[HSE06] (100) BaMgO2 surface in P4/nmm, 9.8 Å thick film: computed band gap = 3.76 eV
[r²SCAN+SOC] LaYRh2Ge4 in C2/m, substitutional Pb impurity at the Ge site (Pb(Ge)) (site 2 of 3), 1/16 substitution: density of states within about 0.4 eV of the Fermi level = 0.391 states/eV per atom
[PBEsol] BaRuO3 in P6_3mc: formation energy = -1.92 eV per atom
[PBEsol] perovskite Ti3AlC, substitutional Pb impurity at the Al site (Pb(Al)), 1/8 substitution: substitution energy = 0.55 eV
[HSE06] FeIr3 in P4/mmm, substitutional W impurity at the Fe site (W(Fe)), 1/8 substitution (remark: doubtful): substitution energy = -1.88 eV
[PBEsol] Mn3Si in Pmmn, (100) surface, 4.1 Å film (remark: doubtful): mean distance to the nearest neighbour = 2.385 Å, distance between the film's outermost nuclei = 2.385 Å, shortest distance between two atoms = 2.363 Å
[r2SCAN] B20 NiSi in P2_13, substitutional Co impurity at the Ni site (Co(Ni)), 1/16 substitution (remark: doubtful: the average over energy may be far from the value at the Fermi level itself, and can even change the other way): density of states within about 0.4 eV of the Fermi level = 0.316 states/eV per atom
[r2SCAN] Zr2ZnSi in C2, substitutional Hf impurity at the Zr site (Hf(Zr)) (next to 3 Si and 4 Zn), 1/14 substitution: lattice constant a = 3.837 Å, lattice constant b = 10.13 Å, lattice constant c = 3.774 Å, mean distance from the doped site to its 7 nearest neighbours = 2.831 Å, change in volume per atom = -0.309 %
[PBEsol] (001) NbPt2Pd6 surface in C2/m, 5.9 Å thick film: density of states within about 0.2 eV of the Fermi level = 0.977 states/eV per atom
[PET-MAD-S 1.6 (machine-learned potential)] Ti5NbC2 in Pm: bulk modulus = 147 GPa
[PET-MAD-S 1.6 (machine-learned potential)] Zn4STe3 in R3m, neutral Zn vacancy (V(Zn)) (site 4 of 4), 32-atom cell, chemical potentials of the pure elements: formation energy = 2.56 eV
[HSE06] (110) Ir2Ni surface in Immm, 13.0 Å thick film: computed band gap = 0.00 eV